At the r²SCAN level, clinosafflorite (cobalt diarsenide) (+1% uniaxial deformation along [010], cell otherwise fixed) shows a ⟨dNN⟩ of 2.335 Å, a shortest Co–neighbor distance in the first coordination shell of 2.305 Å and a longest center-to-vertex distance in the Co coordination polyhedron of 2.402 Å.
At the r²SCAN level, MgHg2ZnTe4 (Pmm2) (on the lattice of CdHg2ZnTe4) shows a ⟨dNN⟩ of 2.740 Å and a ⟨d⟩ from the Mg site to its 4 NNs of 2.805 Å.
At the r²SCAN level, ScInGa2N4 (Cm) (using the ScInAl2N4 cell parameters) shows a ⟨dNN⟩ of 2.114 Å and a ⟨d⟩ from the Ga site to its 6 NNs of 2.138 Å.
According to r²SCAN, hafnium diantimonide (P4/nmm) (shear strain of +2.25% between the [110] and [001] directions) has a ⟨dNN⟩ of 2.966 Å, a shortest Hf–neighbor distance in the first coordination shell of 2.998 Å and a longest center-to-vertex distance in the Hf coordination polyhedron of 3.094 Å.
At the HSE06 level, RbVCl3 (P63/mmc) (using the CsVCl3 cell parameters) shows a ⟨dNN⟩ of 2.741 Å and a ⟨d⟩ from the Rb site to its 12 NNs of 3.783 Å.
At the r²SCAN level, Pd5Sn (C2/m) (+3% (010) biaxial strain, out-of-plane dimension fixed) shows a ⟨dNN⟩ of 2.831 Å, a shortest Pd–neighbor distance in the first coordination shell of 2.824 Å and a longest center-to-vertex distance in the Pd coordination polyhedron of 2.905 Å.
At the PBEsol level, rock-salt SnTe (Fm-3m) (+2% biaxial strain in the (111) plane, other dimensions held) shows a ⟨dNN⟩ of 3.177 Å, a shortest Sn–neighbor distance in the first coordination shell of 3.177 Å and a longest center-to-vertex distance in the Sn coordination polyhedron of 3.177 Å.
According to r²SCAN, NiPtCu8 (P4/m) (+1.6% biaxial strain in the (001) plane, other dimensions held) has a ⟨dNN⟩ of 2.537 Å, a shortest Pt–neighbor distance in the first coordination shell of 2.616 Å and a longest center-to-vertex distance in the Pt coordination polyhedron of 2.627 Å.
According to r²SCAN+D3(BJ), K2ThBr6 (P-31m) (+2% uniaxial deformation along [11-20], cell otherwise fixed) has a ⟨dNN⟩ of 2.950 Å, a shortest K–neighbor distance in the first coordination shell of 3.282 Å and a longest center-to-vertex distance in the K coordination polyhedron of 3.310 Å.
At the HSE06 level, In2Ti2O7 (C2/m) (-3% (001) biaxial strain, out-of-plane dimension fixed) shows a ⟨dNN⟩ of 1.849 Å, a shortest O–neighbor distance in the first coordination shell of 1.763 Å and a longest center-to-vertex distance in the O coordination polyhedron of 1.850 Å.
According to r²SCAN, Ti3Cu2Zn (P4/mmm) (on the lattice of Sc3Cu2Zn) has a ⟨dNN⟩ of 2.811 Å and a mean first-shell distance at the Ti site of 2.985 Å.
At the r²SCAN+D3(BJ) level, NbS2Cl2 (C2/m) (using the NbSe2Cl2 cell parameters) shows a ⟨dNN⟩ of 2.339 Å and a mean first-shell distance at the S site of 2.013 Å.
According to r²SCAN, Sn3SSe2 (C2/m) (using the Pb3SSe2 cell parameters) has a ⟨dNN⟩ of 2.869 Å and a ⟨d⟩ from the Sn site to its 6 NNs of 3.058 Å.
At the HSE06+D3 level, hydrogen (Pa-3) (under 4 GPa) shows a ⟨dNN⟩ of 0.742 Å, a shortest H–neighbor distance in the first coordination shell of 0.742 Å and a longest center-to-vertex distance in the H coordination polyhedron of 0.742 Å.
According to PBEsol, Ru4Al3Ge (P4/mmm) (using the Fe4Al3Ge cell parameters) has a ⟨dNN⟩ of 2.448 Å and a mean first-shell distance at the Ru site of 2.563 Å.
At the r²SCAN level, AgCu2SbTe4 (I-42m) (+1.5% biaxial strain in the (110) plane, other dimensions held) shows a ⟨dNN⟩ of 2.649 Å, a shortest Te–neighbor distance in the first coordination shell of 2.588 Å and a longest center-to-vertex distance in the Te coordination polyhedron of 2.847 Å.